With PBEsol + a Boltzmann size-effect model, we obtain for CaNiIn4 (Cmcm, No. 63) (orientation-averaged, single crystal, diffuse surface scattering (p = 0)) (remark: not checked against measurements; its bulk resistivity comes from a calculation that missed its lab check) an electrical resistivity as a 5 nm thin film at 295 K of 30.3 μΩ cm, an electrical resistivity as a 10 nm thin film at 295 K of 22.5 μΩ cm, an electrical resistivity as a 20 nm thin film at 295 K of 18.3 μΩ cm and an electrical resistivity as a 50 nm thin film at 295 K of 15.8 μΩ cm.

Calculations on YCoGe2 (Cmcm, No. 63) (single-crystalline, (111) top surface, in-plane current with I ⟂ [10-1], specularity parameter p = 0 at all surfaces) with r2SCAN + a Boltzmann size-effect model (remark: not checked against measurements; its bulk resistivity comes from a calculation that missed its lab check) yield an electrical resistivity as a 5 nm thin film at 295 K of 106 μΩ cm, an electrical resistivity as a 10 nm thin film at 295 K of 80.6 μΩ cm and an electrical resistivity as a 20 nm thin film at 295 K of 67.9 μΩ cm.

With r2SCAN + a Boltzmann size-effect model, we obtain for YCoSi2 (Cmcm) ((110) top surface, current in that plane and perpendicular to [001], single crystal with fully diffuse surfaces) (remark: not checked against measurements; its bulk resistivity comes from a calculation that missed its lab check) an electrical resistivity as a 5 nm thin film at 295 K of 109 μΩ cm, an electrical resistivity as a 10 nm thin film at 295 K of 89.7 μΩ cm and an electrical resistivity as a 20 nm thin film at 295 K of 79.9 μΩ cm.